DFT results

Q: What does BEEF-vdW give for tetragonal MnCu2NiTe4 (P-42m)?
A: The net magnetization is 0.00 μ_B/atom.

Q: What does r2SCAN give for rhombohedral FeNiF6 (R-3) (at 2 GPa)?
A: The length of lattice vector a is 4.821 angstrom, the lattice constant c is 13.15 angstrom, the density ρ is 4.302 g/cm^3, the average nearest-neighbor distance ⟨dNN⟩ is 1.884 angstrom, the minimum distance from Ni to its nearest neighbors is 1.893 angstrom and the maximum distance from Ni to its first-shell neighbors is 1.893 angstrom.

Q: What does GFN1-xTB (tight binding) give for BeCu2I4 (I-42m)?
A: The harmonic average of the effective mass of holes over crystal directions is 0.878 m_0, the Voigt–Reuss–Hill shear modulus is 14.29 GPa, the Young's modulus (Voigt–Reuss–Hill average) is 36.29 GPa, the elastic constant C11 is 36.00 GPa and the elastic constant C12 is 17.19 GPa.

Task: estimate the HSE06 result for trigonal La3Y2ScO9 (P3m1).
Answer: theoretical minimum direct band gap 4.955 eV

Q: What does HSE06 give for monoclinic BeZnSe2 (Cm)?
A: The atomic volume is 20.0 Å3/atom.

Q: What does MACE-MPA-0 (machine-learned potential) give for K5AuP2 (R-3m)?
A: The ΔEf is -0.37 eV atom⁻¹.

Q: What does r²SCAN+D4 give for C30H36Br2N2O4 (P-1)?
A: The theoretical band gap is 2.01 eV.

Q: What does rev-vdW-DF2 give for HfPt2SSe5 (Cm)?
A: The harmonic average of the effective mass of holes over crystal directions is 0.626 m_0.